## Ir2NiAg3 [#12]
vdW-DF3-opt1 results
density of states within about 0.2 eV of the Fermi level: 1.234 states/eV per atom